Calculated properties

Q: What does r2SCAN meta-GGA give for an O atom (bonded to 3 In and 1 Zn; 3.41 Å from the defect) at interstitial H (charge -1; as a hydroxyl; nearest metals Zn at 2.2 Å, In at 2.3 Å, In at 2.6 Å, In at 2.8 Å and In at 3.4 Å) in In-Zn-O in the amorphous phase (In:Zn at. ratio 5:1) (remark: such values missed their lab check; a learned potential made the glass; it may ionize in a larger cell; metals trap two of the electrons, and in HSE06 such forms are almost never as stable as charge +1)?
A: The ¹⁷O C_Q is 2.32 MHz and the quadrupolar asymmetry is 0.64.